[DFT (r2SCAN)] Bi₂O₂Se (bismuth oxyselenide) (space group I4/mmm), (001) slab, another cut of the same face (remark: may be polar): specific surface energy = 1.5 J/m²
[DFT (r2SCAN)] (110) Sc₃CoC₄ surface (space group Immm): specific surface energy = 1.9 J/m²